First-principles data

cubic ZrO2 (111)/SbI3 (0001) stack
functional: r2SCAN+rVV10
W_sep: 0.365 J/m²
d_min (film–substrate): 2.96 Å
interface dipole Δ: 0.270 eV